Computed values

## the transition state of the gas-phase silylation Ti(CH3CH(CH3)O)4 + Si2H6 → Ti(CH3CH(CH3)O)3(SiH3) + SiH3OCH(CH3)2, singlet path
ωB97X-D3(BJ) results
length of the Ti-O bond being cleaved: 2.07 Å
Mayer bond order of the scissile titanium–oxygen bond: 0.37
r_Si–Si (bond being broken): 2.49 Å
Mayer bond index of the cleaving Si–Si bond: 0.69
Ti···Si separation in the nascent bond: 2.81 Å
Ti–Si Mayer bond order (forming bond): 0.36

## second transition state in the aqueous cleavage of the Ti-O bond of Ti(OH)3-OSi(OH)3 (a cluster model of Ti silicate) by H3PO4, 3 further explicit waters, etchant at 1 mol/L, a path on which the metal first binds the new group; at this point: Ti-O forms
B3LYP-D4/C-PCM results
Ti–O distance to the leaving group: 1.800 Å
imaginary frequency (absolute value): 79 cm⁻¹
interatomic distance r(Ti-O) for the developing bond: 3.113 Å
entering group–reaction centre–leaving group angle: 84 degrees